First-principles data

crystal	symmetry	theory	bulk modulus K [GPa]	experimental value
BN	F-43m	r2SCAN+rVV10	395	bulk modulus = 377 GPa (c-BN)
NaScZr2S6	P-31m	r2SCAN+rVV10	33	-
Y2O2(CO3)	C2/c	r2SCAN+D4	145	-
ZnBeSc(PO₄)F₄	I4̄m2, tetragonal	r2SCAN	146	-
Ca₂RuCl₆	C2/m, monoclinic	r2SCAN	14	-
Mo₅TcGe₆Si₆	P2/c, monoclinic	r2SCAN	185	-
Ba₂AgIn₃	Cm, monoclinic	r2SCAN	34	-
TiTa₄N₅	P6̄2m, hexagonal	r2SCAN	316	-